DFT results

Task: estimate the r²SCAN+rVV10 result for Rb2(OH)2·H2O in Cm.
Answer: crystallographic density D_x 3.23 g/cm3, formation energy with respect to competing phases 13 meV/atom and crystal binding energy relative to isolated atoms 3.53 eV/atom

Q: What does DFT (r2SCAN) give for V2Si2O7 in C2/m?
A: The crystallographic density D_x is 3.78 g/cm3 and the crystal binding energy relative to isolated atoms is 6.30 eV/atom.